First-principles data

noncrystalline SiO$_{2}$ surface with 4.1 OH per 100 Å², etch step (*O)2Si(OH)2 + HF(g) → (*O)SiF(OH)2 + *OH (HF breaking the Si-O back bond; once the site has reacted with 1 H2O), surface Si with pre-reaction bonds to O of 1.61, 1.63, 1.63 and 1.63 Å, of which the 1.63 Å one breaks, lateral cell area 1.45 nm²
functional: HSE06-D3(BJ)//r2SCAN+rVV10 with a ωB97M-V cluster correction
remark: not checked against measurements; one patch of a glass that a learned potential made; one site of one small amorphous model; the surface is metastable, as it has a lower form
initial-state adsorption energy E$_{ad}$ (negative for binding): -0.57 eV
product energy relative to the separated reactants: -0.36 eV

anatase-phase TiO$_{2}$ with 2 In substituted for Ti and 1 O atom removed in a cell of 12 formula units, lowest-energy config. found, stress σ = 0, s.g. P1
functional: r2SCAN+rVV10
remark: not checked against measurements
In effective coordination number: 5.8
largest indium shift from the ideal position: 0.19 Å
largest oxygen shift from the ideal position: 0.62 Å

α-Al$_{2}$O$_{3}$ (0001), hydroxylated to 15.3 bridging OH per nm², with 4.4 HCl adsorbed per nm², reaction HCl(g) → HCl(surface, split or whole), in-plane supercell area: 1.37 nm2
functional: HSE06//r2SCAN+rVV10
remark: not checked against measurements
average reaction energy from zero to this coverage: -0.47 eV
mean energy change of the reaction on going from 2.9 nm⁻² to this coverage: -0.32 eV

pristine molybdenum (110) substrate, F atom (in F4Mo; bonded to Mo, and to Mo of the surface; one of 3 alike) of reacted MoF6 (split into F4Mo (on Mo) and 2 × F (on Mo)), surface concentration Γ = 0.89 nm⁻²
functional: RPBE ΔSCF on r2SCAN+rVV10 geometries
remark: not checked against measurements; other products may be lower
chemical shift of the fluorine 1s binding energy relative to fluorine bonded to molybdenum in MoF$_{6}$ vapour, corrected by adding the work function of the adsorbate-free surface: -4.02 eV

tetragonal PbTiO$_{3}$:Nb (Nb_Ti at a head-to-tail 90° DW, wall plane (101)), q = +1, defect site (0.5, 0.5, 0.5) in the nonpolar parent cell, 89 Å² of wall per defect
functional: PBEsol on r2SCAN+rVV10 geometries
remark: not checked against measurements; the periodic cell distorts the wall's potential step; uncorrected for its images' field, which can attract the wall; a lower bound
maximum cumulative energy rise as the domain wall passes the defect, easier direction: 0.110 eV
overall activation energy for the domain wall to cross the defect, harder direction: 0.156 eV

amorphous InGaZnO4 with 6.9 OH per nm², N atom (in C6H17N2OZr; bonded to 2 C and Zr) of the adsorbed product of the step O-Zr(NEtMe)3* + H2O → O-Zr(NEtMe)2(OH)* + HNEtMe (earlier: Zr(NEtMe)4 binds at O-H and loses NEtMe as HNEtMe), coverage 0.86 per nm²
functional: HSE06 ΔSCF on r2SCAN+rVV10 geometries
remark: not checked against measurements; one small patch, and a learned potential made the glass; the surface is metastable, as it has a lower form; the product may have lower forms
N 1s photoemission binding-energy shift ΔE$_{b}$ from the N site bonded to 2 C and Zr in an isolated TEMAZr molecule: -0.02 eV

a-Al$_{2}$O$_{3}$/1L-MoS$_{2}$ heterostructure, mean line of the regular Al atoms inside the amorphous Al2O3 in a stack
functional: PBEsol ΔSCF on HSE06+D3(BJ) geometries
remark: one small model of the interface
core-level Al 2p binding energy (from the valence band maximum of monolayer MoS2, calibrated to one measured line): 73.28 eV

surface dissociation step NHNH(ad) → 2 NH(ad) on ruthenium(10$\bar{1}$5)
functional: optB88-vdW//rev-vdW-DF2
remark: not checked against measurements
reaction energy relative to isolated adsorbed species, without coadsorbate interactions: -1.43 eV

hexagonal PZr, r2SCAN-optimized geometry
functional: r2SCAN + SOC + Boltzmann transport with a constant mean free path
remark: the same calculation in r2SCAN missed its lab check
ordinary R$_{H}$ (B ∥ a, B → 0, 295 K): -13.6 ×10⁻¹⁰ m³/C
ordinary weak-field Hall coefficient at 295 K with the field along the c axis (negative for electron-like carriers): -4.88 ×10⁻¹⁰ m³/C
directional mean of the ordinary Hall coefficient for ω$_{cτ}$ ≪ 1 at 295 K (R$_{H}$ < 0 for electrons): -10.7 ×10⁻¹⁰ m³/C

IrAl (110) face, CsCl-type, carrying 4.0 deposited oxygen atoms per square nanometre, put down at random and annealed, averaged over 2 configurations, surface cell area 101 Å²
functional: DFT (r2SCAN)
mean Al-O bond length between added atoms and substrate: 1.80 Å
mean Ir-O bond length between added atoms and substrate: 2.20 Å

the gas-phase dissociative ionization e⁻ + AlMeBr → AlBr + CH3⁺ + 2 e⁻
functional: CCSD(T)//ωB97X-D3(BJ)
remark: not checked against measurements
thermochemical threshold at 0 K: 11.24 eV

gas-phase CoH$_{2}$Cl fragmenting into CoHCl and atomic hydrogen
functional: B2GP-PLYP-D3(BJ)//ωB97X-D3(BJ)
remark: not checked against measurements; a ground state's spin is unsure; a species has a lower, rearranged form
bond dissociation energy at 0 K: 0.87 eV

gaseous MgH(NHMe), name: hydrido(methylamido)magnesium
functional: ωB97X-D3(BJ)
Mg–H interatomic distance (central atom to ligand): 1.697 Å
Mg–N distance: 1.894 Å
∠H–Mg–N: 180 degrees

pristine TiN(100), reaction SiH3(nBu) → C4H11Si* + H* (by C-H scission, with the H going to the surface's N; SiH3(nBu) = butylsilane), 1.16 nm² periodic slab model
functional: rev-vdW-DF2//r2SCAN+rVV10
remark: r2SCAN+rVV10 missed its lab check on barriers
activation energy from the adsorbed state: 1.48 eV
apparent activation energy relative to the separated reactants: 0.56 eV

3C-CSi (F$\bar{4}$3m), Zr-on-C substitution, 1×10²⁰ cm⁻³ defects in the +2 charge state, Zr displaced on relaxation into an interstitial–vacancy-like pair, without phonon–carrier scattering
functional: PBEsol (partly with r2SCAN force constants) + T-matrix and Boltzmann transport
remark: the same calculation in r2SCAN missed its lab check on dopants that give free carriers; the defect's scattering is probably a little low; may not be converged in the phonon mesh; from a small supercell, whose images affect the defect strongly
κ$_{lat}$ at 300 K with the defect modeled as a pure force-constant perturbation: 174 W m⁻¹ K⁻¹

hydroxylated monoclinic ZrO$_{2}$($\bar{1}$11) with 4.5 bridging OH nm⁻², reaction [C4H9S]* + Ru(EtCp)2 → EtCp* + [C4H9S]Ru(EtCp)* (Ru(EtCp)2 = bis(ethylcyclopentadienyl)ruthenium) at a full inhibitor layer of butanethiol (bound by BuSH + OH* → C4H9S* + H2O; 3.0 per nm²), less one molecule per cell,, surface cell area 1.33 nm², p = 10 Pa
functional: transition-state theory on r2SCAN+rVV10
remark: not checked against measurements; from a constrained structure, not a true saddle; the product can fall back, so it assumes a further step that takes 1 s; the separated products may be too high; with estimated vibrations
log10 of the net rate per site in s⁻¹ at 150 °C, ignoring competing reactions: -22.8
log10 of the net rate per site in s⁻¹ at 250 °C, ignoring competing reactions: -21.3
log10 of the net rate per site in s⁻¹ at 350 °C, ignoring competing reactions: -20.3

cubic BP, O-on-P substitution, neutral charge state, 1 unpaired electron, defect concentration 1 × 10²⁰ cm⁻³
functional: PBEsol (partly with r2SCAN force constants) + T-matrix and Boltzmann transport
remark: the same calculation in r2SCAN missed its lab check; leaves out scattering by the defect's spin or reorientation; from a small supercell, whose images affect the defect strongly
lattice thermal conductivity at 300 K with defect scattering from the mass difference only: 404 W m⁻¹ K⁻¹
κ$_{lat}$ at 300 K with the defect modeled as a pure force-constant perturbation: 218 W m⁻¹ K⁻¹

H-terminated Si(111), reaction SiCl4(g) + H* → SiCl3* + HCl(g) (exchange with a surface group; the two bonds swap partners) at a surface Si atom, computational cell spanning 1.15 nm^2
functional: HSE06-D3(BJ)//r2SCAN+rVV10
remark: its k-points omit Γ, so the gap may be too wide
slab ε$_{LUMO}$ referenced to the vacuum level (after the step, any evolved gas removed): -3.90 eV

Ru(EtCp)2 adsorbed on bare rutile TiO2(110), molecular adsorption, coverage 0.87 nm⁻²
functional: HSE06-D3//r2SCAN+rVV10
remark: not checked against measurements; depends on the slab's thickness
electronic adsorption energy ΔE$_{ads}$, exothermic negative: -1.43 eV

H$_{2}$S on the bare InP(110) surface, molecular adsorption, coverage 0.68 nm⁻²
functional: r2SCAN+rVV10
deformation energy of the substrate: 0.11 eV
deformation energy of the adsorbate: 0.02 eV
interaction energy (E$_{int}$) of the distorted fragments, adsorbate and surface: -1.02 eV
change in nonlocal dispersion energy on adsorption: -0.16 eV
ΔZPE_ads: 0.06 eV
maximum adsorbate vibrational wavenumber (harmonic approximation): 2339 cm^-1

anatase-type TiO$_{2}$ with Ti-site co-doping by 1 Al and 1 V per 8 formula units, space group P2, fully optimized lattice, most stable atomic arrangement found, axes referred to ideal anatase with a ≤ b
functional: PBEsol on r2SCAN+rVV10 geometries
remark: not checked against measurements
average titanium Born charge along a: 6.45 e
average Born dynamical charge of Ti along b: 6.45 e
mean Ti Born charge Z* parallel to the c axis: 5.71 e
average aluminum Born charge along a: 4.25 e
average Born dynamical charge of Al along b: 4.25 e
mean Al Born charge Z* parallel to the c axis: 3.20 e

step NiCl$_{2}$* + H* → NiCl* + HCl* on NiSi$_{2}$(111) with Si termination
functional: optB88-vdW//rev-vdW-DF2
remark: this method puts whole depositions too far uphill
reaction energy relative to isolated adsorbed species, without coadsorbate interactions: 0.62 eV

clean Si(001)-2×1, strained by −1.5% in its plane, reaction Ga (second layer) + Si (top layer) → Ga (top layer) + Si (second layer) (direct exchange between the top two layers; the two bonded atoms swap places directly, with no adatom or vacancy to help), 2.29 nm² cell
functional: RPBE//r2SCAN+rVV10
remark: not checked against measurements
reaction energy, E(products) − E(reactants): -0.56 eV
reaction energy into the product at the optimal site identified: -0.65 eV

near-interfacial V_O in an amorphous SiO$_{2}$/InGaZnO$_{4}$ bilayer, both layers amorphous, 5.9 Å into the amorphous SiO2 from interface 2, total charge 0, reaction: Si-Si + H2O → Si-OH + H-Si
functional: r2SCAN + harmonic transition-state theory
remark: one path at one site in one model; only H's modes are counted; no tunnelling; not checked against measurements
KIE (k$_{H}$/k$_{D}$) of the forward reaction at 125 °C: 4.2
KIE (k$_{H}$/k$_{D}$) of the forward reaction at 400 °C: 2.5
factor by which the reverse reaction is faster with hydrogen than with deuterium at 125 °C: 2.3
factor by which the reverse reaction is faster with hydrogen than with deuterium at 400 °C: 1.8